Compound, System, Theory, Remark, Stable charge across the gap of amorphous InGaZn4O7 [e]
defect complex V_O + 2 F near the heterointerface of an amorphous Al2O3 film on amorphous InGaZn4O7, "depth in a-InGaZn4O7 = 1.0 Å, relative to interface 1", HSE, one site in one model; shallow levels aren't counted, 0.00
vacant O site near the boundary between non-crystalline HfO2 and non-crystalline InGaZn4O7, "5.5 Å deep in the a-HfO2 layer measured from interface 2, bonded to 4 Hf", HSE, one site in one model; shallow levels aren't counted; a nearby site is lower; a lower state of another sort isn't counted; a lower structure may be missing, 2